[r²SCAN+rVV10] La6ZnBi2 [P-62m, No. 189]: plasma frequency = 1.69 eV, rms Fermi velocity = 2.57 ×10⁵ m/s, resistivity times mean free path = 47.4 ×10⁻¹⁶ Ω m², lowest plasma frequency = 1.36 eV, highest plasma frequency = 2.20 eV, resistivity times mean free path along best axis = 30.0 ×10⁻¹⁶ Ω m²
[DFT-r2SCAN] MoCrAs2 [Imm2, No. 44]: plasma frequency = 2.13 eV, rms Fermi velocity = 2.89 ×10⁵ m/s, resistivity times mean free path = 35.8 ×10⁻¹⁶ Ω m², lowest plasma frequency = 0.49 eV, highest plasma frequency = 3.29 eV, resistivity times mean free path along best axis = 16.9 ×10⁻¹⁶ Ω m²